* bare GaSb(110), reaction Te (adatom) + Sb (top layer) → Te (top layer) + Sb (adatom) (an adatom's exchange into the top layer), 1.58 nm² surface cell: r²SCAN+rVV10 (remark: not checked against measurements; a spin crossing wasn't calculated; a structure isn't fully relaxed; its electronic state is in doubt) energy barrier measured from an intermediate 0.84 eV, reverse barrier relative to an intermediate state 0.96 eV
* a-In–Ga–Zn–O with cation ratio In:Ga:Zn = 4:2:3, O atom (bonded to 1 In, 1 Ga and 2 Zn; 3.91 Å from the defect) at interstitial H (charge -1; as H on metal; nearest metals In at 1.8 Å, In at 2.0 Å, Ga at 2.8 Å, Zn at 3.3 Å and Zn at 3.4 Å): HSE06 on r²SCAN geometries (remark: such values missed their lab check; a learned potential made the glass; usually not the lowest form at this charge; includes a lasting rearrangement of the glass) ¹⁷O NMR quadrupolar coupling parameter C_Q -1.95 MHz
* P42/nmc-phase HfO2 whose cation sites are 9.38% Ca and whose O sites are 4.69% vacant, the vacancies compensating the dopant, σ = 0, single SQS configuration, Hf29Ca3O61: r²SCAN+rVV10 (remark: the tetragonal cell is distorted, and is tetragonal only on average; nearer to cubic than to tetragonal) cell volume normalized per cation site 33.19 Å3
* RhAl(110) slab with Al/Rh termination and a CH3 adsorbate layer, surface cell area 1.01 nm²: optB88-vdW//rev-vdW-DF2 (remark: not checked against measurements; the surface itself rearranges; a forced packing, past saturation; may be far too high, as forms that rebuild the surface were set aside) mean energy of adsorption per adsorbed species at 12.9 nm⁻² (more negative = stronger binding, zero = unbound) -0.95 eV